PBEsol + Landauer transport predicts that F at the Σ9 symmetric tilt GB in bcc Mo with boundary plane (114) and tilt axis [1$\bar{1}$0] (interstitial segregant, 2.37 atoms/nm² of boundary) (remark: the same calculation in r2SCAN missed its lab check on pure metals' clean boundaries) has a specific resistance added to the clean boundary's of 0.106 fΩ m², a specific resistance of 0.947 fΩ m², a mean electron reflection probability of 54.5 % and a Landauer conductance per area of 0.5757 ×10¹⁵ S/m². HSE06 gives La,Ce-codoped polar orthorhombic (Pca2_1) HfO$_{2}$ with La on 12.5% and Ce on 6.25% of the cation sites and compensating vacancies on 3.12% of the O sites (cell and ions relaxed to zero stress, single Hf$_{26}$La$_{4}$Ce$_{2}$O$_{62}$ SQS cell, single-domain state, 1 along the long axis, 3 along P measured from the fluorite phase) (remark: not checked against measurements; the polar phase is strongly distorted) a piezoelectric constant d33 of -1.3 pm/V, a piezoelectric constant d31 of -3.5 pm/V, a piezoelectric constant d32 of -1.0 pm/V, a piezoelectric constant d15 of 0.6 pm/V, a piezoelectric constant d24 of 5.1 pm/V and a piezoelectric constant d33,f of a clamped film (along c) of -2.53 pm/V. DD-PBE0 on HSE06 geometries predicts that an oxygen vacancy next to titanium at the hafnium position in monoclinic hafnium oxide (charge -1, spin 1/2, on the O site with 3 Hf at a mean 2.08 Å, about C1 symmetry, nucleus: O with 2 Hf at 2.02 to 2.03 Å and 1 Ti at 2.06 Å, 2.06 Å from the atom with the most spin) has an isotropic ¹⁷O hyperfine coupling a of 4.98 MHz, an axial ¹⁷O hyperfine coupling b (A∥ = a + 2b) of -1.71 MHz, a quadrupole coupling eQVzz/h of ¹⁷O of 0.74 MHz and a net spin on the atom (in its Voronoi cell) of 0.007 electrons. HSE06 ΔSCF on r2SCAN+rVV10 geometries gives a B atom (bonded to 3 Cl, and to O of the surface) of intact adsorbed BCl3 on amorphous InGaZnO$_{4}$ surface at a coverage of 6.9 OH per nm² (θ = 0.86 nm⁻²) (remark: its lab check passed, but had no case like this; one small patch, and a learned potential made the glass; the surface is metastable, as it has a lower form; a bond of the surface opens) a core-level B 1s binding energy (from the vacuum level of the adsorbate-free surface, calibrated to one measured line) of 197.51 eV. r2SCAN predicts that an O atom (bonded to 1 In and 2 Ga; 2.23 Å from the defect) at an O vacancy (charge +2; the missing O was bonded to 3 In and 1 Ga; nearest metals Ga at 2.1 Å, In at 2.5 Å, In at 2.5 Å, In at 2.7 Å and In at 3.3 Å) in amorphous indium gallium zinc oxide with an atomic ratio of In:Ga:Zn = 3:1:1 (remark: not checked against measurements; a learned potential made the glass; without the cell's charged background, about 0.2 eV higher per unit of positive charge; with the core hole its sign may differ) has an initial-state O 1s binding-energy shift (relative to its element's mean in the defect-free film) of 0.14 eV and an initial-state O 1s binding-energy shift (relative to the same atom without the defect) of -0.07 eV. PBEsol ΔSCF on r2SCAN+rVV10 geometries gives an Al atom (in C3H7AlO; bonded to O, and to 3 O of the surface) of the adsorbed product of the step O-H* + O-AlMe(OiPr)* → (O)2Al(OiPr)* + CH4 (earlier: AlMe2(OiPr) monomer binds at O-H and loses Me as CH4) on hydroxylated α-Al2O3(0001), with 15.3 bridging OH per nm² (coverage 0.73 per nm²) (remark: not checked against measurements; the product may have lower forms) a core-level Al 2p3/2 binding-energy shift (relative to Al bonded to O and 2 C in gaseous AlMe2(OiPr)) of -1.89 eV. HSE06 predicts that an O vacancy holding one H in amorphous Ga-Zn oxide (Ga:Zn = 1:5) (averaged over 5 sites surrounded by 4 Zn) (remark: a learned potential made the glass; not checked against measurements; the RPA puts such levels lower in energy; some of its traps are shallow in r2SCAN, and may ionise in a larger cell) has a transition level below conduction band (+1/-1) of -0.48 eV and a transition level below conduction band (+1/-1, after any downhill hop at each charge) of -0.57 eV. LDA on r2SCAN+rVV10 geometries predicts that a Pca2_1 ZrO$_{2}$ (011) slab in vacuum (8 cation layers) (polar axis along c, 1×2 cell, OH⁻ added to the positive face and H⁺ to the negative face, 3 of each per 76 Å² cell) (remark: not checked against measurements; it may have no barrier to the lower form; sensitive to the arrangement of H; only metastable) has a vacuum level at the polarization's positive face minus that at its negative face of -0.08 eV. ωB97M-V//ωB97X-D3(BJ) gives gaseous Cu(HCOO)(acac) (acac: acetylacetonate) a ground-state spin multiplicity of 2. optB88-vdW//r2SCAN+rVV10 predicts that the reaction Ru(chd)(CO)3 → C9H7O3Ru* + H* (by C-H scission; Ru(chd)(CO)3 = tricarbonyl(1,3-cyclohexadiene)ruthenium) on bare W(110) surface (cell footprint 1.13 nm²) (remark: r2SCAN+rVV10 missed its lab check on barriers) has an activation barrier (from the adsorbed state) of 1.60 eV and a transition-state energy (relative to the separated reactants) of -3.09 eV. scalar-relativistic CCSD(T) gives the N + Xe system (two neutral atoms in free space) (lowest potential curve found, separated-atom asymptote set to zero) (remark: not checked against measurements) an interaction energy (0.5 Å apart) of 791.5 eV, an interaction energy (0.6 Å apart) of 454.2 eV, an interaction energy (0.7 Å apart) of 277.5 eV, an interaction energy (0.8 Å apart) of 178.1 eV, an interaction energy (0.9 Å apart) of 117.0 eV and an interaction energy (1 Å apart) of 74.88 eV. r2SCAN with half a core hole predicts that an O atom (neighbours Zn at 1.91 Å (which has 4 O), Zn at 1.98 Å (4 O), In at 2.04 Å (4 O), In at 2.32 Å (6 O)) in amorphous In-Ga-Zn oxide (In:Ga:Zn = 1:1:2) (defect-free, quenched sample 4, 1 eV broadening, energy scale calibrated to ZnO's measured peak) (remark: not checked against measurements; a learned potential made the glass) has a peak cross-section of the O K-edge absorption (1st of 2 peaks) of 1.09 Mb and a peak cross-section of the O K-edge absorption (2nd of 2 peaks) of 0.69 Mb.